Calculated properties

Within PET-MAD-S 1.6 (machine-learned potential), Cu2NiO3 in P4_2/mmc, no. 131 (uniaxial ε_[110] = +2.4%, ε⊥ = 0) is found to have an E_strained − E_unstrained of 3.243 meV per atom and a stress along the uniaxial loading direction (positive for tension) of 4.130 GPa. Al5InN6 in P31m (-1.5% biaxial strain in the (0001) plane) was studied in PBEsol+D3(BJ), where its E_strained − E_unstrained equals 6.861 meV per atom and its mean in-plane stress σ∥ (positive = tensile) equals -6.673 GPa. MgZn2O3 in P63mc (+3% biaxial strain in the (10-10) plane) was studied in rigid-ion Morse (force field), where its E_strained − E_unstrained equals 9.578 meV per atom and its mean in-plane stress σ∥ (positive = tensile) equals 4.451 GPa. Within PBE, Zn2NBr in Pnma, no. 62 (biaxial ε∥ = +1.2%, (100) plane) is found to have an E_strained − E_unstrained of 1.522 meV per atom and a mean in-plane stress σ∥ (positive = tensile) of 1.099 GPa.